[PBE] Pb3SnGe4Si4 (P1) (remark: doubtful: it includes the strain energy of another functional's geometry): enthalpy of mixing ΔH_mix from the Ima2 end members SnGeSi and PbGeSi = 11.13 meV per atom